SnSbTe3 (space group P21/m, No. 11) | r²SCAN | ΔH_f: -0.17 eV atom⁻¹
Y4NiGe8 (space group Pmm2, No. 25) | r²SCAN | ΔH_f: -0.69 eV atom⁻¹
LiPd2Pt (space group Cmmm, No. 65) | r²SCAN | ΔH_f: -0.38 eV atom⁻¹
CaC4O4 (space group I41/amd) | r2SCAN+rVV10 | ΔH_f: -1.24 eV atom⁻¹
NiGeTeO6 (space group P312, No. 149) | r2SCAN+U | ΔH_f: -1.43 eV atom⁻¹
Hf2SnC MAX phase | r2SCAN+rVV10 | ΔH_f: -0.87 eV atom⁻¹
SrTa2Sb2O9 (space group Fmm2) | GGA-PBEsol | ΔH_f: -2.44 eV atom⁻¹
Ag2GeO3 (space group P212121, No. 19) | r²SCAN | ΔH_f: -0.97 eV atom⁻¹